Computed values

Task: estimate the vdW-DF2 result for a neutral O interstitial in La2PdCu3As4 (space group P-4m2) (30-atom cell, from the pure elements) (remark: doubtful: it includes the strain energy of another functional's geometry).
Answer: E_f -1.9 eV

Q: What does HSE give for ScZrN₂ (space group R3̄m)?
A: The calculated bandgap is 0.0 eV.

Task: estimate the BEEF-vdW result for HfZrCo2Ni2In2 (space group P-4m2).
Answer: DOS within ~0.4 eV of EF 0.765 states/eV per atom, spin polarisation of the electronic states near the Fermi level -13.36 % and highest spin magnetic moment among all atomic sites 0.874 μB

Q: What does OFR2 give for Si-site Pb in A15 trimolybdenum silicide (space group Pm3̄n) (site fraction 1/8) (remark: doubtful: it includes the strain energy of another functional's geometry)?
A: The ΔE_sub is 3.2 eV.